Simulation summary

| Formula | Space group | Method | Voigt–Reuss–Hill shear modulus [GPa] | Polycrystalline Young's modulus (Hill) [GPa] | Elastic modulus C11 [GPa] | Elastic modulus C12 [GPa] | Elastic modulus C13 [GPa] | Elastic modulus C33 [GPa] |
|---|---|---|---|---|---|---|---|---|
| In2AlP2As | P3m1 | GFN1-xTB (tight binding) | 22.68 | 60.74 | 95.61 | 48.94 | 42.47 | 107.7 |